formula & system & theory & remark & result \\
\hline
hydroxylated monoclinic HfO2(-111), with 2.3 terminal OH and 2.3 bridging OH per nm² & reaction O-H* + Hf(NEtMe)4 → O-Hf(NEtMe)3* + HNEtMe (Hf(NEtMe)4 = tetrakis(ethylmethylamido)hafnium), 1.31 nm² cell & rev-vdW-DF2//r2SCAN+rVV10 & r2SCAN+rVV10 missed its lab check on barriers & activation barrier (from the adsorbed state) 0.19 eV; transition-state energy (relative to the separated reactants) -1.58 eV \\
bare Pt(111) surface & reaction C6H17N2Si* + H2O → SiMe2(NMe2)2 + OH* at a full inhibitor layer of bis(dimethylamino)dimethylsilane (bound by SiMe2(NMe2)2 → SiC6H17N2* + ½ H2; 1.2 per nm²), 1.67 nm² cell & rev-vdW-DF2//r2SCAN+rVV10 & r2SCAN+rVV10 missed its lab check on layers' densities and losses & activation barrier (from the adsorbed state) 1.75 eV; transition-state energy (relative to the separated reactants) 1.29 eV; reaction energy (from the separated reactants to the adsorbed products) 0.47 eV; reaction energy (from the separated reactants to the separated products) 1.69 eV; desorption energy of the gaseous product 1.23 eV \\
bare CoSi₂(111) slab with a Si-Co-Si top trilayer & reaction [C4H9S]* + MoCl5 → Cl* + [C4H9S]MoCl4 at a full inhibitor layer of butanethiol (bound by BuSH → C4H9S* + H*; 3.6 per nm²), 1.10 nm² cell & optB88-vdW//r2SCAN+rVV10 & not checked against measurements; the adsorbed precursor is ionized, so this holds only at about one per cell & activation barrier (from the adsorbed state) 1.93 eV \\
Si(110), with one H on each top Si atom & reaction MoOCl4 → MoOCl3* + Cl* (opening one of the surface's Si-Si bonds), 1.25 nm² cell & r2SCAN+rVV10 & this method missed its lab check on barriers; a higher saddle may lie on the way; a spin crossing wasn't calculated; an approximate top, which may be no true saddle; an electron probably moves on adsorption; its electronic state is in doubt & activation barrier (from the adsorbed state) 1.68 eV \\